Simulation summary

monoclinic NpRh2Na2S6 in C2/m, No. 12 / r2SCAN shifted to the HSE06 gap / calculated absorption edge offset above E_g 0.35 eV / direct absorption onset at α = 10 μm⁻¹ 2.83 eV / α_direct at λ = 589 nm 0.00 per μm / theoretical maximum power conversion efficiency of a 0.5 μm thick solar cell from direct absorption 13.3 %